Computed values

Compound; Space group; System; Functional; Remark; Result
Rh; Fm-3m, cubic; Rh-site W impurity at the edge dislocation (b = 1/2⟨110⟩), Burgers vector 1/2⟨110⟩, line along ⟨112⟩, glide plane (111), one defect per 9.3 Å of line; GGA-PBEsol; -; "distance from W to its nearest atom (at the core) 2.61 Å; Löwdin charge of W (at the core) 0.30 e; distance of its best site from the core's centre 4.3 Å; excess Voronoi volume of its best site in the clean core 4.8 %"
Co; P63/mmc, hexagonal; W substituting for Co at an ⟨a⟩-type edge dislocation on the prismatic plane, Burgers vector 1/3⟨11-20⟩, line along [0001], glide plane (1-100), one defect per 8.2 Å of line; RPBE; -; "distance from W to its nearest atom (in the bulk) 2.54 Å; Löwdin charge of W (in the bulk) -0.09 e; Hirshfeld moment of W (in the bulk) 0.62 μB"
Ir; Fm-3m, cubic; Ir-site W impurity at the edge dislocation (b = 1/2⟨110⟩), Burgers vector 1/2⟨110⟩, line along ⟨112⟩, glide plane (111), one defect per 9.4 Å of line; GGA-PBEsol; -; "distance from W to its nearest atom (in the bulk) 2.69 Å; Löwdin charge of W (in the bulk) 0.16 e"
Si; Fd-3m; interstitial W at the Lomer edge dislocation, Burgers vector 1/2⟨110⟩, line along ⟨110⟩, glide plane (001), core structure: 5/7 ring, one defect per 15.4 Å of line; r²SCAN; the crystal between the cell's cores is strongly sheared; "distance from W to its nearest atom (in the bulk, charge 0) 2.44 Å; Löwdin charge of W (in the bulk, charge 0) 0.04 e; relaxation volume (in the bulk, charge 0) 2.5 Å³"
Au; Fm-3m; W on Au's site at the 1/2⟨110⟩ 60° dislocation, Burgers vector 1/2⟨110⟩, line along ⟨110⟩, glide plane (111), one defect per 8.7 Å of line; GGA-PBEsol; -; "distance from W to its nearest atom (at the core) 2.73 Å; Löwdin charge of W (at the core) -0.20 e; distance of its best site from the core's centre 7.6 Å; excess Voronoi volume of its best site in the clean core -1.2 %"